Computed values

| crystal | case | method | remark | removal energy (at the easiest site found, with any ligands taken from the surface) [eV] |
|---|---|---|---|---|
| clean adatom/rest-atom reconstructed Si(111)-(2×2) after uptake of 7.8 HBr/nm² | removal of one surface atom as SiBr2(g), 1.53 nm² surface cell | r2SCAN+rVV10 | not checked against measurements; a rebuilt layer, which a real surface needn't reach; an upper bound | 1.59 |
| HBr-dosed m-HfO2(-111), initially clean, at an uptake of 5.3 HBr nm⁻² | removal of one surface atom as H2O(g), 1.31 nm² surface cell | RPBE//r2SCAN+rVV10 | not checked against measurements; a rebuilt layer, which a real surface needn't reach; an upper bound | 0.67 |
| HF-loaded (2.2 per nm²) AlN(10-10) with one NH2 bound to each top Al and one H bound to each top N | removal of one surface atom as NH3(g), 0.93 nm² surface cell | RPBE//r2SCAN+rVV10 | not checked against measurements; an upper bound | 0.07 |
| initially clean W(100) after adsorption of 30.0 F atoms per nm² | removal of one surface atom as WF6(g), 0.80 nm² surface cell | r2SCAN+rVV10 | not checked against measurements; a rebuilt layer, which a real surface needn't reach; an upper bound; r2SCAN+rVV10's magnetism here may be an artefact | 0.81 |
| originally adsorbate-free (111) facet of bixbyite In2O3 after an uptake of 10.1 HCl per nm² | removal of one surface atom as H2O(g), 1.78 nm² surface cell | rev-vdW-DF2//r2SCAN+rVV10 | not checked against measurements; a rebuilt layer, which a real surface needn't reach; an upper bound | 1.16 |
| fluorinated MgO(111) with 13.1 bridging fluorine atoms per nm², after uptake of 2.2 HF per nm² | removal of one surface atom as MgF2(g), 0.92 nm² surface cell | rev-vdW-DF2//r2SCAN+rVV10 | not checked against measurements; an upper bound | 4.37 |
| GaN(0001) surface precovered with 3/4 ML NH2 and 1/4 ML NH3 atop Ga, with 5.7 HF per nm² then adsorbed | removal of one surface atom as GaF3(g), 1.05 nm² surface cell | r2SCAN+rVV10 | not checked against measurements; an upper bound; the polar slab has an unscreened field | 5.30 |
| Ge(111):H with one H on every top-layer Ge atom, plus 9.6 adsorbed H per nm² | removal of one surface atom as GeH2(g), 1.25 nm² surface cell | RPBE//r2SCAN+rVV10 | not checked against measurements; a rebuilt layer, which a real surface needn't reach; an upper bound | 1.72 |
| oxygen-modified NiSi(010) (initially bare, 10.6 adsorbed O/nm², Pnma indexing with b as the smallest lattice constant) | removal of one surface atom as SiO(g), 1.13 nm² surface cell | r2SCAN+rVV10 | not checked against measurements; a rebuilt layer, which a real surface needn't reach; an upper bound; the starting surface has a lower form | 4.78 |
| diamond(100)-(2×1), with one H on each dimer atom, after adsorbing 7.9 O per nm² | removal of one surface atom as C(g), 1.01 nm² surface cell | rev-vdW-DF2//r2SCAN+rVV10 | not checked against measurements; an upper bound | 10.14 |
| initially bare hexagonal La2O3(0001), after replacing 7.5 O per nm² by 2 F each | removal of one surface atom as LaF3(g), 1.20 nm² cell | r2SCAN+rVV10 | not checked against measurements; a rebuilt layer, which a real surface needn't reach; an upper bound | 8.26 |
| hexagonal 4H-SiC(11-20), initially bare, with F adsorbed at 18.6 per nm² | removal of one surface atom as SiF3(g), 1.07 nm² surface cell | HSE06//r2SCAN+rVV10 | not checked against measurements; a rebuilt layer, which a real surface needn't reach; an upper bound | 3.08 |